| crystal | system | functional | remark | Te 3d5/2 core-level binding energy (CLBE, from the surface's pre-adsorption vacuum level, aligned to one measured peak) [eV] |
|---|---|---|---|---|
| α-cristobalite SiO₂(101) surface with 4.9 single silanol groups per nm² | Te atom (in C3H9ClSbSiTe; bonded to Si and Sb) of the adsorbed product of the step O-SbCl2* + Te(SiMe3)2 → O-SbCl(Te(SiMe3))* + SiMe3Cl (earlier: SbCl3 binds at O-H and loses Cl as HCl), surface coverage 0.61 nm⁻² | r²SCAN ΔSCF on r²SCAN+rVV10 geometries | its lab check passed, but had no case like this; its calibration, in a metal, may not carry over; the product may have lower forms; less sure, as electrons probably drifted into a level that the hole pulls down | 578.47 |